First-principles data

transition-state theory on HSE06-D3(BJ)//r²SCAN+rVV10 run on amorphous Si3N4 with 4.3×10¹⁴ cm⁻² NH2 and 4.3×10¹⁴ cm⁻² NH, reaction [C6H5S]* + Mo(CO)6 → [C6H5S]Mo(CO)5* + CO at a full inhibitor layer of benzenethiol (bound by PhSH + NH2* → C6H5S* + NH3; 3.4 per nm²), less one molecule per cell,, supercell area 1.16 nm², p_gas = 10 Pa (remark: not checked against measurements; from a constrained structure, not a true saddle; its edge-sharing tetrahedra may be unusually reactive; one patch of a glass that a learned potential made; the slab has a lower form; with estimated vibrations) finished: log₁₀ of the net reaction rate per surface site (s⁻¹) at 150 °C, side reactions ignored = -22.7, log₁₀ of the net reaction rate per surface site (s⁻¹) at 250 °C, side reactions ignored = -18.5, log₁₀ of the net reaction rate per surface site (s⁻¹) at 350 °C, side reactions ignored = -15.7
transition-state theory on r²SCAN+rVV10 run on clean W(110) surface, reaction [CH3O3S]* + HfCl4 → Cl* + [CH3O3S]HfCl3* at a full inhibitor layer of methanesulfonic acid (bound by MeSO3H → CH3SO3* + ½ H2; 6.1 per nm²), supercell area 1.48 nm², p_gas = 10 Pa (remark: not checked against measurements; a product has no bond to the surface, and might desorb; with estimated vibrations) finished: log₁₀ of the net reaction rate per surface site (s⁻¹) at 150 °C, side reactions ignored = -20.8, log₁₀ of the net reaction rate per surface site (s⁻¹) at 250 °C, side reactions ignored = -17.1, log₁₀ of the net reaction rate per surface site (s⁻¹) at 350 °C, side reactions ignored = -14.5
transition-state theory on r²SCAN+rVV10 run on amorphous SiO2 surface with an OH density of 4.1 nm⁻², reaction O-H* + MoCl5 → O-MoCl4* + HCl at a full inhibitor layer of (3-aminopropyl)triethoxysilane (bound by APTES + H* → SiC7H18NO2* + C2H6O; 1.4 per nm²), supercell area 1.45 nm², p_gas = 10 Pa (remark: not checked against measurements; an unconfirmed saddle; one patch of a glass that a learned potential made; the separated products may be too high; the slab has a lower form; with estimated vibrations) finished: log₁₀ of the net reaction rate per surface site (s⁻¹) at 250 °C, side reactions ignored = -2.6, log₁₀ of the net reaction rate per surface site (s⁻¹) at 400 °C, side reactions ignored = -2.4, log₁₀ of the net reaction rate per surface site (s⁻¹) at 550 °C, side reactions ignored = -2.2
transition-state theory on optB88-vdW//r²SCAN+rVV10 run on amorphous Al2O3 surface with an OH density of 7.2 nm⁻², reaction O-H* + HfCl4 → O-HfCl3* + HCl at a full inhibitor layer of (dimethylamino)trimethylsilane (bound by SiMe3(NMe2) + H* → SiC3H9* + C2H7N; 2.7 per nm²), supercell area 1.11 nm², p_gas = 10 Pa (remark: not checked against measurements; one patch of a glass that a learned potential made; the slab has a lower form; with estimated vibrations) finished: log₁₀ of the net reaction rate per surface site (s⁻¹) at 150 °C, side reactions ignored = 0.1, log₁₀ of the net reaction rate per surface site (s⁻¹) at 250 °C, side reactions ignored = -0.2, log₁₀ of the net reaction rate per surface site (s⁻¹) at 350 °C, side reactions ignored = -0.4
transition-state theory on optB88-vdW//r²SCAN+rVV10 run on bare Ru(0001), reaction Hf(NEtMe)4 → Hf(NEtMe)3* + NEtMe* (Hf(NEtMe)4 = tetrakis(ethylmethylamido)hafnium) at a full inhibitor layer of pyridine (bound by pyridine → pyridine*; 2.5 per nm²), 1.57 nm² cell, gas at 10 Pa (remark: not checked against measurements; an unconfirmed saddle; the inhibitors move aside, over an unknown barrier; the product can fall back, so it assumes a further step that takes 1 s; with estimated vibrations) finished: log₁₀ of the net reaction rate per surface site (s⁻¹) at 150 °C, side reactions ignored = -6.7, log₁₀ of the net reaction rate per surface site (s⁻¹) at 250 °C, side reactions ignored = -8.7, log₁₀ of the net reaction rate per surface site (s⁻¹) at 350 °C, side reactions ignored = -10.6
transition-state theory on r²SCAN+rVV10 run on bare TiN(100), reaction [C6H6N]* + Ru(EtCp)2 → EtCp* + [C6H6N]Ru(EtCp) (Ru(EtCp)2 = bis(ethylcyclopentadienyl)ruthenium) at a full inhibitor layer of aniline (bound by aniline → C6H6N* + ½ H2; 4.5 per nm²), 1.78 nm² cell, gas at 10 Pa (remark: not checked against measurements; from a constrained structure, not a true saddle; the final products' energy is unknown; with estimated vibrations) finished: log₁₀ of the net reaction rate per surface site (s⁻¹) at 150 °C, side reactions ignored = -74.8, log₁₀ of the net reaction rate per surface site (s⁻¹) at 250 °C, side reactions ignored = -60.7, log₁₀ of the net reaction rate per surface site (s⁻¹) at 350 °C, side reactions ignored = -51.1